Within transition-state theory with Eckart tunneling on ωB97M-V//ωB97X-D3(BJ), the gas-phase reaction HfCpCl3 + cyclo[CH2SiH2CH2SiH2] → Hf(CH2SiH2CH2SiH2(cyclo[CHCHCHCHCH]))Cl3 (second reactant: a molecular model of a carbosilane ring of two Si; surface modeled: a low-k organosilicate) (remark: not checked against measurements; another of the model's groups binds in the highest saddle, which may lie too low) is found to have a log₁₀ of the rate coefficient in cm³ molecule⁻¹ s⁻¹ at 100 °C in the high-pressure limit of -45.4, a log₁₀ of the rate coefficient in cm³ molecule⁻¹ s⁻¹ at 200 °C in the high-pressure limit of -39.2, a log₁₀ of the rate coefficient in cm³ molecule⁻¹ s⁻¹ at 300 °C in the high-pressure limit of -35.2 and a log₁₀ of the rate coefficient in cm³ molecule⁻¹ s⁻¹ at 400 °C in the high-pressure limit of -32.3.